First-principles data

## Zn$_4$O(AsO$_4$)$_2$ [No. 14]
r2SCAN + SOC results
spin splitting of the valence band: 0.00 meV
valence-band spin-splitting coefficient α: 0.00 eV Å
spin-splitting energy ΔE (CB): 0.00 meV
CB spin-splitting coefficient α: 0.00 eV Å

## Ba7H12Cl2 [P-6]
r2SCAN + SOC results
spin splitting of the valence band: 0.00 meV
spin-splitting energy ΔE (CB): 0.00 meV

## RbK2Br3 [P-3m1]
r2SCAN + SOC results
spin splitting of the valence band: 0.00 meV
valence-band spin-splitting coefficient α: 0.00 eV Å
spin-splitting energy ΔE (CB): 0.00 meV
CB spin-splitting coefficient α: 0.00 eV Å

## K2AgBi [Cmcm]
r2SCAN + SOC results
spin splitting of the valence band: 0.00 meV
valence-band spin-splitting coefficient α: 0.00 eV Å
spin-splitting energy ΔE (CB): 0.00 meV
CB spin-splitting coefficient α: 0.00 eV Å

## Ca3C3Se [P3m1]
r2SCAN + SOC results
spin splitting of the valence band: 0.00 meV
spin-splitting energy ΔE (CB): 0.00 meV

## SrAl$_2$B$_{28}$ [No. 1]
r2SCAN + SOC results
spin splitting of the valence band: 0.00 meV
spin-splitting energy ΔE (CB): 0.00 meV

## Na$_3$AsSO$_3$·7H$_2$O [No. 4]
r2SCAN + SOC results
spin splitting of the valence band: 3 meV
spin-splitting energy ΔE (CB): 0.00 meV

## ScGa$_2$Cl$_5$ [No. 15]
r2SCAN + SOC results
spin splitting of the valence band: 0.00 meV
valence-band spin-splitting coefficient α: 0.00 eV Å
spin-splitting energy ΔE (CB): 0.00 meV
CB spin-splitting coefficient α: 0.00 eV Å

## Ag$_4$SeS [No. 109]
r2SCAN + SOC results
spin splitting of the valence band: 0.00 meV
spin-splitting energy ΔE (CB): 0.00 meV

## KHICl [No. 6]
r2SCAN + SOC results
spin splitting of the valence band: 0.00 meV
valence-band spin-splitting coefficient α: 0.06 eV Å
spin-splitting energy ΔE (CB): 0.00 meV

## CsTlSiTe$_2$S [No. 12]
r2SCAN + SOC results
spin splitting of the valence band: 0.00 meV
valence-band spin-splitting coefficient α: 0.00 eV Å
spin-splitting energy ΔE (CB): 0.00 meV
CB spin-splitting coefficient α: 0.00 eV Å

## AuGa$_5$Te$_8$ [No. 111]
r2SCAN + SOC results
spin splitting of the valence band: 0.00 meV
valence-band spin-splitting coefficient α: 0.09 eV Å
spin-splitting energy ΔE (CB): 9 meV
CB spin-splitting coefficient α: 0.43 eV Å

## Ba2CeF8 [C2/m]
r2SCAN + SOC results
spin splitting of the valence band: 0.00 meV
valence-band spin-splitting coefficient α: 0.00 eV Å
spin-splitting energy ΔE (CB): 0.00 meV
CB spin-splitting coefficient α: 0.00 eV Å

## Cs$_2$Cu$_2$Sb$_2$Se$_5$ [No. 2]
r2SCAN + SOC results
spin splitting of the valence band: 0.00 meV
valence-band spin-splitting coefficient α: 0.00 eV Å
spin-splitting energy ΔE (CB): 0.00 meV
CB spin-splitting coefficient α: 0.00 eV Å

## KLi$_2$(OH)$_3$ [No. 11]
r2SCAN + SOC results
spin splitting of the valence band: 0.00 meV
valence-band spin-splitting coefficient α: 0.00 eV Å
spin-splitting energy ΔE (CB): 0.00 meV
CB spin-splitting coefficient α: 0.00 eV Å

## Tl$_2$Ni(CN)$_4$ [No. 14]
r2SCAN + SOC results
spin splitting of the valence band: 0.00 meV
valence-band spin-splitting coefficient α: 0.00 eV Å
spin-splitting energy ΔE (CB): 0.00 meV
CB spin-splitting coefficient α: 0.00 eV Å

## AcSbBr$_6$ [No. 12]
r2SCAN + SOC results
spin splitting of the valence band: 0.00 meV
valence-band spin-splitting coefficient α: 0.00 eV Å
spin-splitting energy ΔE (CB): 0.00 meV
CB spin-splitting coefficient α: 0.00 eV Å

## C$_{10}$H$_{12}$ClNO$_3$ [No. 4]
r2SCAN + SOC results
spin splitting of the valence band: 1 meV
spin-splitting energy ΔE (CB): 0.00 meV

## Sc2Te3 [P-31c]
r2SCAN + SOC results
spin splitting of the valence band: 0.00 meV
valence-band spin-splitting coefficient α: 0.00 eV Å
spin-splitting energy ΔE (CB): 0.00 meV
CB spin-splitting coefficient α: 0.00 eV Å

## C$_{12}$H$_{16}$N$_2$O$_4$S$_2$ [No. 4]
r2SCAN + SOC results
spin splitting of the valence band: 7 meV
spin-splitting energy ΔE (CB): 0.00 meV

## Tl$_2$ZrBr$_6$ [No. 148]
r2SCAN + SOC results
spin splitting of the valence band: 0.00 meV
valence-band spin-splitting coefficient α: 0.00 eV Å
spin-splitting energy ΔE (CB): 0.00 meV
CB spin-splitting coefficient α: 0.00 eV Å

## C12H19Cl3O2 [P21]
r2SCAN + SOC results
spin splitting of the valence band: 0.00 meV
spin-splitting energy ΔE (CB): 0.00 meV

## C$_{12}$H$_9$ClN$_2$O$_2$Ru [No. 2]
r2SCAN + SOC results
spin splitting of the valence band: 0.00 meV
valence-band spin-splitting coefficient α: 0.00 eV Å
spin-splitting energy ΔE (CB): 0.00 meV
CB spin-splitting coefficient α: 0.00 eV Å

## hexagonal Y(OH)3 [P63/m]
r2SCAN + SOC results
spin splitting of the valence band: 0.00 meV
valence-band spin-splitting coefficient α: 0.00 eV Å
spin-splitting energy ΔE (CB): 0.00 meV
CB spin-splitting coefficient α: 0.00 eV Å

## Sr$_3$Ga$_3$N$_5$ [No. 2]
r2SCAN + SOC results
spin splitting of the valence band: 0.00 meV
valence-band spin-splitting coefficient α: 0.00 eV Å
spin-splitting energy ΔE (CB): 0.00 meV
CB spin-splitting coefficient α: 0.00 eV Å

## TlMgSbS3 [P21/m]
r2SCAN + SOC results
spin splitting of the valence band: 0.00 meV
valence-band spin-splitting coefficient α: 0.00 eV Å
spin-splitting energy ΔE (CB): 0.00 meV
CB spin-splitting coefficient α: 0.00 eV Å

## Na2PtS3 [C2/m]
r2SCAN + SOC results
spin splitting of the valence band: 0.00 meV
valence-band spin-splitting coefficient α: 0.00 eV Å
spin-splitting energy ΔE (CB): 0.00 meV
CB spin-splitting coefficient α: 0.00 eV Å

## CsPbVS$_4$ [No. 11]
r2SCAN + SOC results
spin splitting of the valence band: 0.00 meV
valence-band spin-splitting coefficient α: 0.00 eV Å
spin-splitting energy ΔE (CB): 0.00 meV
CB spin-splitting coefficient α: 0.00 eV Å

## C$_{18}$H$_{20}$N$_8$O$_2$Pd [No. 2]
r2SCAN + SOC results
spin splitting of the valence band: 0.00 meV
valence-band spin-splitting coefficient α: 0.00 eV Å
spin-splitting energy ΔE (CB): 0.00 meV
CB spin-splitting coefficient α: 0.00 eV Å

## Sr$_2$SeAt$_2$ [No. 164]
r2SCAN + SOC results
spin splitting of the valence band: 0.00 meV
valence-band spin-splitting coefficient α: 0.00 eV Å
spin-splitting energy ΔE (CB): 0.00 meV
CB spin-splitting coefficient α: 0.00 eV Å

## Ba$_2$YBiO$_6$ [No. 148]
r2SCAN + SOC results
spin splitting of the valence band: 0.00 meV
valence-band spin-splitting coefficient α: 0.00 eV Å
spin-splitting energy ΔE (CB): 0.00 meV
CB spin-splitting coefficient α: 0.00 eV Å

## C$_4$N$_4$S$_3$ [No. 60]
r2SCAN + SOC results
spin splitting of the valence band: 0.00 meV
valence-band spin-splitting coefficient α: 0.00 eV Å
spin-splitting energy ΔE (CB): 0.00 meV
CB spin-splitting coefficient α: 0.00 eV Å